Computed values

HSE06 on r2SCAN geometries gives an O atom (bonded to 1 Ga and 2 Zn; to 1 Ga and 3 Zn without the defect; 3.63 Å from the defect) at interstitial H (charge -1; as a hydroxyl; nearest metals In at 2.5 Å, Ga at 2.6 Å, Ga at 2.7 Å, In at 2.8 Å and Ga at 2.9 Å) in InGaZnO₄ (amorphous) (remark: such values missed their lab check; a learned potential made the glass; metals trap two of the electrons, and in HSE06 such forms are almost never as stable as charge +1) a ¹⁷O quadrupole coupling constant (C_Q) of 4.98 MHz.